According to DFT-r2SCAN, NbON (space group P21/m) has a shortest Nb–N distance of 1.99 angstrom and a shortest Nb–O distance of 2.02 angstrom. According to r2SCAN+rVV10, C7H5N3O (space group P2_1/c) has a shortest C–H distance of 1.08 angstrom, a shortest H–O distance of 1.09 angstrom, a shortest C–N distance of 1.16 angstrom and a shortest C–C bond length of 1.38 angstrom. According to DFT-r2SCAN, La2Ni3AgSb4 (space group P-4m2) has a shortest Ni–Sb distance of 2.52 angstrom, a shortest Ag–Sb distance of 2.70 angstrom and a shortest La–Sb distance of 3.42 angstrom. At the DFT-r2SCAN level, Ta2HfN4 (space group Cmcm) shows a shortest Ta–N distance of 2.06 angstrom and a shortest Hf–N distance of 2.18 angstrom. At the DFT-r2SCAN level, MgCa3O (space group Pm-3m) shows a shortest Ca–O distance of 2.48 angstrom and a shortest Ca–Mg distance of 3.51 angstrom. According to r2SCAN+rVV10, RbFeHfTe3 (space group P-1) has a shortest Fe–Fe bond length of 2.48 angstrom, a shortest Fe–Te distance of 2.63 angstrom, a shortest Hf–Te distance of 2.84 angstrom and a shortest Rb–Te distance of 3.56 angstrom. At the DFT-r2SCAN level, Zn8AgSc3 (space group P3m1) shows a shortest Zn–Zn bond length of 2.52 angstrom, a shortest Sc–Zn distance of 2.98 angstrom and a shortest Ag–Zn distance of 3.00 angstrom. According to r2SCAN+rVV10, InCuPbCl6 (space group P-31c) has a shortest Cu–Cl distance of 2.50 angstrom, a shortest In–Cl distance of 2.53 angstrom and a shortest Pb–Cl distance of 2.90 angstrom. According to DFT-r2SCAN, Zn3RuY2 (space group R-3m) has a shortest Zn–Zn bond length of 2.65 angstrom, a shortest Ru–Zn distance of 2.71 angstrom and a shortest Y–Ru distance of 3.10 angstrom. According to DFT-r2SCAN, EuLiGe2 (space group Pnma) has a shortest Ge–Ge bond length of 2.49 angstrom, a shortest Li–Ge distance of 2.65 angstrom and a shortest Eu–Ge distance of 3.13 angstrom. At the DFT-r2SCAN level, Na3NpZr2S6 (space group C2/m) shows a shortest Zr–S distance of 2.63 angstrom, a shortest Na–S distance of 2.77 angstrom and a shortest Np–S distance of 2.77 angstrom. According to r2SCAN+rVV10, NaLiPuCl6 (space group P-31c) has a shortest Li–Cl distance of 2.56 angstrom, a shortest Pu–Cl distance of 2.60 angstrom and a shortest Na–Cl distance of 2.79 angstrom. At the r2SCAN+rVV10 level, Sn2AgSeS3 (space group R-3m) shows a shortest Ag–S distance of 2.46 angstrom, a shortest Sn–S distance of 2.61 angstrom and a shortest Ag–Se distance of 2.73 angstrom. According to r2SCAN+rVV10, C2H12Cl6N6Sn (space group C2/c) has a shortest N–H distance of 1.01 angstrom, a shortest C–N distance of 1.33 angstrom, a shortest H–Cl distance of 2.38 angstrom and a shortest Sn–Cl distance of 2.45 angstrom. According to DFT-r2SCAN, Heusler LiAg2In (space group Fm-3m) has a shortest Ag–In distance of 2.85 angstrom and a shortest Li–Ag distance of 2.85 angstrom. At the r2SCAN+U level, VZrCrO6 (space group P4_2nm) shows a shortest V–O distance of 1.82 angstrom, a shortest Cr–O distance of 1.95 angstrom and a shortest Zr–O distance of 2.04 angstrom. At the r2SCAN+rVV10 level, RbCsHI3 (space group Cmcm) shows a shortest H–I distance of 1.92 angstrom, a shortest Rb–I distance of 3.46 angstrom and a shortest Cs–I distance of 3.67 angstrom. At the r2SCAN+U level, CrIn2RbF6 (space group Pnnm) shows a shortest Cr–F distance of 1.92 angstrom, a shortest In–F distance of 2.34 angstrom and a shortest Rb–F distance of 2.81 angstrom. At the DFT-r2SCAN level, Au2Zr (space group P6/mmm) shows a shortest Au–Au bond length of 2.72 angstrom and a shortest Zr–Zr bond length of 2.89 angstrom. At the r2SCAN+rVV10 level, PaHTe2 (space group R3m) shows a shortest Pa–H distance of 2.31 angstrom and a shortest Pa–Te distance of 3.06 angstrom. At the DFT-r2SCAN level, Na3LiCe2S6 (space group C2/m) shows a shortest Ce–S distance of 2.72 angstrom, a shortest Li–S distance of 2.81 angstrom and a shortest Na–S distance of 2.86 angstrom. At the DFT-r2SCAN level, SnRh2Y (space group Fm-3m) shows a shortest Rh–Sn distance of 2.86 angstrom and a shortest Y–Rh distance of 2.86 angstrom. At the r2SCAN+rVV10 level, VNiSe3 (space group Ama2) shows a shortest Ni–Se distance of 2.26 angstrom and a shortest V–Se distance of 2.41 angstrom. According to r2SCAN+U, K3CuNi2F9 (space group C2/m) has a shortest Cu–F distance of 1.90 angstrom, a shortest Ni–F distance of 1.99 angstrom and a shortest K–F distance of 2.80 angstrom.